Computed values

According to LDA (VWN), nitinol austenite has a density of states N(E) averaged over approximately E_F ± 0.2 eV of 1.429 states/eV per atom and an average Fermi velocity of 3.337 10⁵ m/s. According to PBE, FePtPdNi (Pmmm) (-1.2% biaxial strain in the (010) plane) has a density of states N(E) averaged over approximately E_F ± 0.2 eV of 0.883 states/eV per atom, a spin polarization around the Fermi energy of -56.83 %, a largest single-site spin moment (m_max) of 3.175 μB, a strain energy of 3.250 meV atom⁻¹ and an average in-plane normal stress (+ tensile, − compressive) of -3.137 GPa.